DFT results

r2SCAN gives Ti₆O in P3̄1c (r2SCAN-relaxed structure) a mean Fermi velocity vF of 2.36 ×10⁵ m/s.

LAK on r2SCAN geometries gives an O atom (bonded to 2 In, 1 Ga and 1 Zn; 3.04 Å from the defect) at interstitial H (charge -1; as H on metal; nearest metals In at 1.8 Å, In at 2.1 Å, Zn at 2.6 Å, Ga at 3.1 Å and In at 3.2 Å) in a-InGaZnO (In:Ga:Zn = 3:1:2) (remark: such values missed their lab check; a learned potential made the glass; usually not the lowest form at this charge) an oxygen-17 quadrupolar coupling C_Q of 3.77 MHz.